Simulation summary

We ran hybrid DFT (HSE06) on a Se_O center in B-Nb₂O₅ (Wyckoff position 8f, coordinated by 2 Nb at 1.94 Å on average) and found that its distance from the Se atom to its nearest neighbour, Nb (charge 0) is 2.28 Å and its displacement of the Se atom from the lattice site (charge 0) is 0.57 Å.